Calculated properties

At the r²SCAN level, Co2Zn11 (I-43m) shows an ε″ (interband, 3 eV) of 26 and an ε″ (interband, 5 eV) of 5.8. At the r²SCAN level, Rh6 Si4 U1 (No. 187) shows an ε″ (interband, 0.5 eV) of 38, an ε″ (interband, 0.75 eV) of 33, an ε″ (interband, 1 eV) of 33, an ε″ (interband, 1.25 eV) of 26, an ε″ (interband, 1.5 eV) of 25 and an ε″ (interband, 2 eV) of 25. At the r²SCAN level, Ni$_6$Zn$_5$Ge (No. 65) shows an ε″ (interband, 3 eV) of 6.6 and an ε″ (interband, 5 eV) of 8.5. At the r²SCAN level, Sr2Pt2Al (Immm) shows an ε″ (interband, 3 eV) of 7.2 and an ε″ (interband, 5 eV) of 4.6. According to r²SCAN, Sc4TiRu5 (P4/mmm) has an ε″ (interband, 3 eV) of 19 and an ε″ (interband, 5 eV) of 13. According to r2SCAN+rVV10, CaAgBi (No. 62) has an ε″ (interband, 0.5 eV) of 2.9, an ε″ (interband, 0.75 eV) of 3.3, an ε″ (interband, 1 eV) of 4.8, an ε″ (interband, 1.25 eV) of 6.4, an ε″ (interband, 1.5 eV) of 9.0 and an ε″ (interband, 2 eV) of 15. According to r²SCAN, Z phase (CrNbN) has an ε″ (interband, 0.5 eV) of 34, an ε″ (interband, 0.75 eV) of 25, an ε″ (interband, 1 eV) of 16, an ε″ (interband, 1.25 eV) of 16, an ε″ (interband, 1.5 eV) of 14 and an ε″ (interband, 2 eV) of 18. At the r²SCAN level, Ta2Rh5Ga (Pbam) shows an ε″ (interband, 3 eV) of 33 and an ε″ (interband, 5 eV) of 11. At the r²SCAN level, SrMg$_2$In$_2$ (No. 139) shows an ε″ (interband, 0.5 eV) of 24, an ε″ (interband, 0.75 eV) of 16, an ε″ (interband, 1 eV) of 13, an ε″ (interband, 1.25 eV) of 11, an ε″ (interband, 1.5 eV) of 24 and an ε″ (interband, 2 eV) of 18. According to r²SCAN, La$_3$Ir$_3$Si$_7$ (No. 38) has an ε″ (interband, 3 eV) of 13 and an ε″ (interband, 5 eV) of 9.5. At the r²SCAN level, Ta$_2$V$_3$Si (No. 166) shows an ε″ (interband, 3 eV) of 17 and an ε″ (interband, 5 eV) of 13. At the r²SCAN level, Hf$_4$C$_2$TeS (No. 187) shows an ε″ (interband, 0.5 eV) of 43, an ε″ (interband, 0.75 eV) of 35, an ε″ (interband, 1 eV) of 31, an ε″ (interband, 1.25 eV) of 29, an ε″ (interband, 1.5 eV) of 25 and an ε″ (interband, 2 eV) of 13. According to r²SCAN, Hf$_3$CuAu$_2$Al$_3$ (No. 189) has an ε″ (interband, 3 eV) of 16 and an ε″ (interband, 5 eV) of 11. According to r²SCAN, V2W (P-3m1) has an ε″ (interband, 3 eV) of 19 and an ε″ (interband, 5 eV) of 16. At the r²SCAN level, RhIr2Ga8 (C2/m) shows an ε″ (interband, 3 eV) of 17 and an ε″ (interband, 5 eV) of 12. At the r²SCAN level, Pd$_8$AgSi$_2$ (No. 71) shows an ε″ (interband, 0.5 eV) of 96, an ε″ (interband, 0.75 eV) of 55, an ε″ (interband, 1 eV) of 39, an ε″ (interband, 1.25 eV) of 35, an ε″ (interband, 1.5 eV) of 29 and an ε″ (interband, 2 eV) of 19.